rev-vdW-DF2 on r2SCAN+rVV10 geometries gives Cr/1H-MoS2 free-standing monolayer with one S2 double vacancy, both S atoms of a column removed (one Cr atom) (remark: the same calculation in r2SCAN+rVV10 missed its lab check) a binding energy at the most stable site, relative to the free atom (positive = bound) of 2.66 eV and a most favorable site energy, adatom on the perfect sheet as reference of -1.28 eV.
DFT-r2SCAN gives an O atom (bonded to 2 In, 1 Ga and 1 Zn; 2.92 Å from the defect) at interstitial H (charge -1; as a hydroxyl; nearest metals In at 2.7 Å, In at 2.8 Å, In at 2.8 Å, Ga at 2.9 Å and Zn at 3.3 Å) in amorphous oxide with a metal composition of In:Ga:Zn = 3:1:2 (remark: such values missed their lab check; a learned potential made the glass; it may ionize in a larger cell; metals trap two of the electrons, and in HSE06 such forms are almost never as stable as charge +1) a ¹⁷O NMR quadrupolar coupling parameter C_Q of -2.47 MHz and an electric field gradient asymmetry parameter of 0.38.